Computed values

HSE06 predicts that F interstitial in amorphous In-Ga-Zn-O (In:Ga:Zn = 1:3:2) (site-averaged) (remark: a learned potential made the glass; not checked against measurements; a lower hop is often missed; one hop doesn't show how mobile it is) has a lowest single-jump migration energy of F (charge -1) of 1.13 eV.